Calculated properties

formula  case  method  remark  log10 of the backward rate constant in s⁻¹, including ZPE correction, at 125 °C  log10 of the backward rate constant in s⁻¹, including ZPE correction, at 400 °C
ordinary Si-Si bond close to the interface of SiO2 with Si0.75Ge0.25(001) coherently strained to Si  1.6 Å into the Si0.75Ge0.25 from interface 1, total charge +1, reaction: Si-H-Si → Si-Si + H on a nearby anion  HISS + transition-state theory with a kT/h prefactor  one path at one site in one model; the products have a lower arrangement; not checked against measurements  1.0  6.1
oxygen vacancy near the interface between amorphous Al2O3 and ZnO(11-20)  3.8 Å into the ZnO from interface 1, total charge +1, reaction: H in the O vacancy → the vacancy + H on a nearby anion  HSE06 + transition-state theory with a kT/h prefactor  one path at one site in one model; the products have a lower arrangement; not checked against measurements  -0.6  5.2
V_O near the a-ZrO2/a-Al2O3 interface  0.9 Å into the amorphous Al2O3 from interface 1, total charge +1, reaction: H in the O vacancy → the vacancy + H on a nearby anion  r2SCAN + transition-state theory with a kT/h prefactor  one path at one site in one model; the products have a lower arrangement; not checked against measurements  9.5  11.1
a Si dangling bond (backed by three Si) near the interface of Si2N2O on Si(001)  1.0 Å into the Si from interface 2, total charge 0, reaction: Si• + H2 → Si-H + H  HISS + transition-state theory with a kT/h prefactor  one path at one site in one model; the released atom ends up bonded, not free; an end point may not be fully relaxed; the path dips below its end; the same calculation in HSE06 missed its lab check  2.9  7.2
a regular O atom near the interface of amorphous HfO2 on amorphous InGaZnO4  5.7 Å into the amorphous HfO2 from interface 1, total charge +1, reaction: O-H → H on another O, sought towards the channel's middle  HSE06 + transition-state theory with a kT/h prefactor  one path at one site in one model; an end point may not be fully relaxed; the path dips below its end; not checked against measurements  10.9  11.9
V_O near the a-SiO2/a-InGaZnO4 interface  0.7 Å into the amorphous InGaZnO4 from interface 2, total charge +1, reaction: H in the O vacancy → the vacancy + H on a nearby anion  HSE06 + transition-state theory with a kT/h prefactor  one path at one site in one model; the products have a lower arrangement; not checked against measurements  2.3  6.8
Si dangling bond with two Si and one O back bonds near the interface of Si(001) with a HfO2/SiO2 stack  0.6 Å into the Si from interface 1, the upper (001) face of Si against SiO2, total charge 0, reaction: Si• + HF → Si-F + H  HISS + transition-state theory with a kT/h prefactor  one path at one site in one model; the released atom ends up bonded, not free; not checked against measurements  -9.6  -0.2
N vacancy close to the Si3N4/GaN interface for the two polar orientations of GaN  3.4 Å into the amorphous Si3N4 from interface 1, the Ga face, (0001), of GaN against Si3N4, total charge +2, reaction: H in the N vacancy → the vacancy + H on a nearby anion  r2SCAN + transition-state theory with a kT/h prefactor  one path at one site in one model; not checked against measurements  -7.2  1.3